DFT results

Formula	Symmetry	System	Functional	Result
Ge3Sn2SeTe4	#107	-	HSE06	volume per atom 28.6 Å3/atom
Hg2Cd2SeS2Te	#6	-	PBEsol	transverse sound velocity v_t of the polycrystalline aggregate 1.460 km s⁻¹; Θ_D (elastic) 161.4 K
PbVO2	#166	+2% [1-100] uniaxial strain	PBEsol	volume per atom 14.2 Å3/atom
In10PN	#10	-	r2SCAN	incompressibility 45 GPa